Q: What does transition-state theory on rev-vdW-DF2//r²SCAN+rVV10 (no better than guessing on published processes) give for the initial uptake of (1-ethyl-1,4-cyclohexadiene)(ethylbenzene)ruthenium with no inhibitor on pair of bare Pt(111) and, as its reference, amorphous SiO2 with 4.1 OH/nm² (precursor gas at 10 Pa) (remark: this method missed its lab check on sticking probabilities; first steps on ideal surfaces, not a film's selectivity; one patch of a glass that a learned potential made; the limits are for a further step that takes 1 s or no time; the reference surface relaxed to a lower form; the slab has a lower form; this approach missed its lab check on selectivity; uptake on Pt(111) may be too high; uptake on SiO2 is rough)?
A: The lower bound on the uptake rate on Pt(111) relative to that on SiO2 at 150 °C, as log10 is 0.5, the lower bound on the uptake rate on Pt(111) relative to that on SiO2 at 250 °C, as log10 is 1.4, the lower bound on the uptake rate on Pt(111) relative to that on SiO2 at 350 °C, as log10 is 2.1, the upper limit of the common logarithm of the uptake rate on Pt(111) divided by that on SiO2, 150 °C is 6.6, the upper limit of the common logarithm of the uptake rate on Pt(111) divided by that on SiO2, 250 °C is 9.2 and the upper limit of the common logarithm of the uptake rate on Pt(111) divided by that on SiO2, 350 °C is 9.3.